Ir(111) surface with a 1/4 ML (2×2) oxygen overlayer in fcc hollow sites, surface Ir atom (bonded to 9 Ir, and to C of the adsorbate; 1.1 Å below the adsorbate-free surface's top heavy atom) beside intact adsorbed dicobalt hexacarbonyl tert-butylacetylene, coverage 0.98 per nm² / PBEsol ΔSCF on r2SCAN+rVV10 geometries (remark: its lab check passed, but had no case like this; at best metastable, as a reacted form is lower) / core-level Ir 4f7/2 binding energy (from the Fermi level, calibrated to one measured line): 60.56 eV / core-level Ir 4f7/2 binding-energy shift (relative to the substrate's own line): -0.24 eV